First-principles data

YRuP (P-62m) was studied in r²SCAN, where its colour CIELAB (L*) equals 73, its colour CIELAB (a*) equals 2, its colour CIELAB (b*) equals 1 and its colour CIELAB (C*) equals 2. Sr2AgIn (P2_1/m) was studied in r²SCAN, where its colour CIELAB (L*) equals 78, its colour CIELAB (a*) equals 3, its colour CIELAB (b*) equals 13 and its colour CIELAB (C*) equals 13. Within r²SCAN, Mg4ZrNb3N8 (R-3m) is found to have a colour CIELAB (L*) of 50, a colour CIELAB (a*) of -6, a colour CIELAB (b*) of -22 and a colour CIELAB (C*) of 23. Within r²SCAN, SrNi2Sn (R-3m) is found to have a colour CIELAB (L*) of 72, a colour CIELAB (a*) of -2, a colour CIELAB (b*) of -4 and a colour CIELAB (C*) of 4. Within r²SCAN, Hf3Rh2Pd (P4/mmm) is found to have a colour CIELAB (L*) of 74, a colour CIELAB (a*) of 3, a colour CIELAB (b*) of 26 and a colour CIELAB (C*) of 26. SrYZn4 (P6/mmm) was studied in r²SCAN, where its colour CIELAB (L*) equals 74, its colour CIELAB (a*) equals 8, its colour CIELAB (b*) equals 2 and its colour CIELAB (C*) equals 8. La2MgCu4Si3 (P-4m2) was studied in r²SCAN, where its colour CIELAB (L*) equals 74, its colour CIELAB (a*) equals -1, its colour CIELAB (b*) equals -1 and its colour CIELAB (C*) equals 2. Ca2Zn2Al3 (C2/m) was studied in r²SCAN, where its colour CIELAB (L*) equals 83, its colour CIELAB (a*) equals 0.00, its colour CIELAB (b*) equals 1 and its colour CIELAB (C*) equals 1.